First-principles data

According to r²SCAN on HSE06 geometries, a Hf_Al-O_i pair in alpha-Al2O3 (space group R-3c, rhombohedral) (charge 0, spin 1/2, about C1 symmetry, nucleus: O with 2 O at 1.88 to 2.12 Å, 2 Al at 1.89 to 1.91 Å and 1 Hf at 2.08 Å, part of the defect, 1.88 Å from the atom with the most spin) (remark: this charge is never the stable one; in a test radical the isotropic part was over 25% off the all-electron value) has an isotropic ¹⁷O hyperfine coupling a of -130 MHz and an axial ¹⁷O hyperfine coupling b (A∥ = a + 2b) of -69.4 MHz. According to r²SCAN on HSE06 geometries, a Sc_Hf-W_Hf pair in monoclinic HfO2 (charge +2, spin 1/2, about C1 symmetry, nucleus: O with 2 Hf at 2.14 to 2.25 Å and 1 Sc at 2.18 Å, with the most spin) (remark: in a test radical the isotropic part was over 25% off the all-electron value) has an isotropic ¹⁷O hyperfine coupling a of -83.3 MHz and an axial ¹⁷O hyperfine coupling b (A∥ = a + 2b) of -106 MHz.